Q: What does PBEsol give for a single Rh adatom on Rh(111) with 1/4 ML of adsorbed C (remark: the added element's arrangement is assumed)?
A: The shortest adatom–C bond length at the global-minimum site is 1.89 angstrom, the vertical distance above the outermost atom of the clean surface, at the minimum-energy site is 1.12 angstrom, the Bader charge in the ground-state adsorption site is 0.34 e and the magnitude of the Hirshfeld atomic spin population N↑ − N↓ of the adatom at the minimum-energy site is 0.00 μ_B.